1. SrGa₂HfO₆ (space group R32): DFT (r2SCAN) average volume per atom 11.1 Å³ per atom